amorphous Al2O3 with 7.2 OH per nm², reaction Mo(C6H6)2 → Mo(C6H6)* + C6H6 at a full inhibitor layer of (dimethylamino)trimethylsilane (bound by SiMe3(NMe2) + H* → SiC3H9* + C2H7N; 2.7 per nm²), less one molecule per cell,, 1.11 nm² cell by r2SCAN+rVV10 (remark: not checked against measurements; a structure isn't fully relaxed; one patch of a glass that a learned potential made; the slab has a lower form) → reaction energy (from the separated reactants to the separated products) 1.31 eV
Ta(NH3)F* dissociation to Ta(NH3)* + F* over ε-TaN(10-11) with N termination by r2SCAN+rVV10//rev-vdW-DF2 (remark: this method puts whole depositions too far uphill) → reaction energy (each species adsorbed separately) 0.34 eV
decomposition of adsorbed Ru(CH2CHCHCH2)(CO)2 to adsorbed Ru(CH2CHCHCH2)(CO) and adsorbed CO on the Ru(0001) surface by rev-vdW-DF2 (remark: this method puts whole depositions too far uphill) → reaction energy (each species adsorbed separately) -0.35 eV
Cu2O(100) with 5.6 bridging OH per nm² (a model of copper's native oxide), reaction O-H* + SiMe2(NMe2)2 → O-SiMe2(NMe2)* + HNMe2 (SiMe2(NMe2)2 = bis(dimethylamino)dimethylsilane), 1.43 nm² cell by r2SCAN+rVV10 (remark: not checked against measurements) → reaction energy (from the separated reactants to the adsorbed products) -1.63 eV, reaction energy (from the separated reactants to the separated products) -1.19 eV, desorption energy of the gaseous product 0.44 eV
dissociation of adsorbed AlH2 into adsorbed AlH and H on Cu(111) by RPBE//rev-vdW-DF2 (remark: this method puts whole depositions too far uphill) → reaction energy (each species adsorbed separately) -0.18 eV
(110) face of rutile TiO2 without adsorbates, etch step HBr(g) → Br (on 1 Ti) + H (on 1 O) (HBr splitting its H-Br bond, starting over Ti and O), 1.15 nm² cell by r2SCAN+rVV10 (remark: not checked against measurements; sensitive to the slab's thickness) → reaction energy (from the separated reactants to the product) -1.60 eV
the reaction Al(Me-amd)Cl2* → AlCl2* + Me-amd* on Al/Ir-terminated IrAl(110), Me-amd: N,N'-dimethylacetamidinate by RPBE//rev-vdW-DF2 (remark: this method puts whole depositions too far uphill) → reaction energy (each species adsorbed separately) -0.13 eV
the reaction TiCpCl3* + H* → TiCl3* + CpH* on Si-terminated C49-TiSi2(021) (axes a < c < b) by optB88-vdW//rev-vdW-DF2 (remark: this method puts whole depositions too far uphill; the surface itself rearranges) → reaction energy (each species adsorbed separately) -0.57 eV
Ag(111) with 3.5 Br per nm² on its terrace, etch step *AgBr + *Br → AgBr2(g) (the Ag is an adatom, and takes Br from the terrace), 1.15 nm² cell by rev-vdW-DF2//r2SCAN+rVV10 (remark: not checked against measurements; another form of the site takes a further ligand with no barrier) → reaction energy (to the adsorbed products, before desorption) -0.03 eV, reaction energy (to the adsorbed product in its lowest form found) -0.34 eV
disordered RuO2 layer on Ru(0001), with 3.8 OH per nm² (a model of ruthenium's native oxide), reaction O-H* + Ru(tmm)(CO)3 → O-Ru(CO)3(tmm·H)* (Ru(tmm)(CO)3 = tricarbonyl(trimethylenemethane)ruthenium) at a full inhibitor layer of (dimethylamino)trimethylsilane (bound by SiMe3(NMe2) + H* → SiC3H9* + C2H7N; 2.5 per nm²), 1.57 nm² cell by r2SCAN+rVV10 (remark: not checked against measurements; a surface atom is drawn up, over an unknown barrier; one patch of a glass that a learned potential made) → reaction energy (from the separated reactants to the adsorbed products) 0.84 eV
a-Si3N4 with an areal density of 4.3 per nm² for NH2 and 4.3 per nm² for NH, reaction [C7H5O2]* + HfCl4 → Cl* + [C7H5O2]HfCl3 at a full inhibitor layer of benzoic acid (bound by PhCOOH + NH2* → C7H5O2* + NH3; 4.3 per nm²), 1.16 nm² cell by optB88-vdW//r2SCAN+rVV10 (remark: not checked against measurements; its edge-sharing tetrahedra may be unusually reactive; one patch of a glass that a learned potential made; the slab has a lower form) → reaction energy (from the separated reactants to the adsorbed products) 0.65 eV, reaction energy (from the separated reactants to the separated products) 0.52 eV
decomposition of surface-bound MoO2Cl2 to surface-bound MoOCl2 and O on Mo(110) already carrying 6.2 O adatoms per nm², 1.12 nm² cell by optB88-vdW//rev-vdW-DF2 (remark: this method puts whole depositions too far uphill; the layer rearranges into a higher form than its reference, and a lower one may exist; an adsorbed state may be short-lived; it may split as it lands) → reaction energy (each species adsorbed separately) 0.12 eV
Si(001)-(2×1):H, reaction BH3(g) + H* → BH2* + H2(g) (exchange with a surface group; the two bonds swap partners) at a surface Si atom, 2.36 nm² cell by rev-vdW-DF2//r2SCAN+rVV10 (remark: not checked against measurements; other bonds change too) → reaction energy (from the separated reactants to the separated products) -0.24 eV
dissociation of adsorbed AlHCl2 into adsorbed AlHCl and Cl on Ni(111) by r2SCAN+rVV10//rev-vdW-DF2 (remark: this method puts whole depositions too far uphill) → reaction energy (each species adsorbed separately) -0.18 eV
amorphous SiO2 with 4.1×10¹⁴ OH/cm², reaction OH* + AcOH → OAc* + H2O (AcOH = acetic acid), 1.45 nm² cell by HSE06-D3(BJ)//r2SCAN+rVV10 (remark: not checked against measurements; one patch of a glass that a learned potential made; the slab has a lower form) → reaction energy (from the separated reactants to the adsorbed products) -0.51 eV, reaction energy (from the separated reactants to the separated products) 0.03 eV, reaction energy (from the separated reactants to the separated products, with the surface annealed) -0.17 eV, desorption energy of the gaseous product 0.54 eV
reaction Ti(cyclo[CCHCHCHCH])(CH3)2(Cp)* → Ti(CH3)2(Cp)* + cyclo[CCHCHCHCH]* on N/Ti-terminated TiN(100) by rev-vdW-DF2 (remark: this method puts whole depositions too far uphill) → reaction energy (each species adsorbed separately) 0.12 eV
decomposition of adsorbed CHCCH to adsorbed CHC and adsorbed CH on the Ir(111) surface by RPBE//rev-vdW-DF2 (remark: not checked against measurements) → reaction energy (each species adsorbed separately) -0.09 eV
the reaction CH3NCH2* → CH3NCH* + H* on W(110) by rev-vdW-DF2 (remark: not checked against measurements) → reaction energy (each species adsorbed separately) -0.70 eV
the reaction CH3NH* → CH3* + NH* on Si-terminated PtSi(011) (axes b < a < c) by optB88-vdW//rev-vdW-DF2 (remark: not checked against measurements; the surface itself rearranges) → reaction energy (each species adsorbed separately) -0.08 eV
the reaction Co(tmeda)Cl2* + Al(CH3)2Cl* → Co(tmeda)Cl* + Al(CH3)2Cl2* on Al/Co-terminated CoAl(110), tmeda: tetramethylethylenediamine by r2SCAN+rVV10//rev-vdW-DF2 (remark: this method puts whole depositions too far uphill; the energy of spin polarization is rev-vdW-DF2's; a bond is so stretched that an adsorbate may be little more than its pieces; a pose with a barely broken bond is lower; the slab's lower magnetic state isn't used) → reaction energy (each species adsorbed separately) -1.31 eV
Ge(111):H (1 H per top Ge), etch step (*Ge)GeI3 → *GeI + GeI2(g) (GeI2 leaving), 1.25 nm² cell by RPBE//r2SCAN+rVV10 (remark: not checked against measurements) → reaction energy (to the adsorbed products, before desorption) 0.06 eV
the reaction SiCl3I* → SiCl3* + I* on Si-terminated NiSi2(111) by r2SCAN+rVV10//rev-vdW-DF2 (remark: not checked against measurements) → reaction energy (each species adsorbed separately) -1.34 eV
amorphous phase of InGaZnO4, reaction Zn-O + HF → Zn-F + H-O of one molecule with one Zn-O bond, at one 1.97 Å bond picked as typical, with the attacked Zn bonded to 5 O, and the leaving O to 1 Ga, 1 Zn and 1 In at angles of 99° and 126° to the bond by r2SCAN+rVV10 (remark: this method missed its lab check on reaction energies; a learned potential made the glass; other bonds change too; the search is unsure in glasses with a metal; the molecule falls apart with no barrier; the attacked bond doesn't fully break; includes a lasting rearrangement of the glass) → reaction energy (from the free gas and the empty glass, negative if favourable) -0.23 eV
decomposition of adsorbed Al(CH3)Cl to adsorbed AlCl and adsorbed CH3 on the Rh(111) surface by rev-vdW-DF2 (remark: this method puts whole depositions too far uphill) → reaction energy (each species adsorbed separately) -0.15 eV